First-principles data

cubic C1 Ti3 Tl1 (Pm-3m, cubic) by r2SCAN => net magnetization 0.0 μ_B/atom
hexagonal B1 Ge2 Mn6 (P-62m, hexagonal) by r2SCAN => net magnetization 2.1 μ_B/atom
monoclinic Fe2 O5 P1 (C2/c, monoclinic) by r²SCAN+U => net magnetization 0.0 μ_B/atom
tetragonal Ba1 Ni1 P2 Ru1 (I-4m2, tetragonal) by r2SCAN => net magnetization 0.1 μ_B/atom
V5CoIr4 (P4/mmm) by r2SCAN => net magnetization 0.2 μ_B/atom
BiNpCl6 (R-3) by r²SCAN+rVV10 => net magnetization 0.5 μ_B/atom
AgCuPdF6 (P42nm) by r2SCAN => net magnetization 0.0 μ_B/atom
trigonal discandium carbide (P-3m1, trigonal) by r2SCAN => net magnetization 0.0 μ_B/atom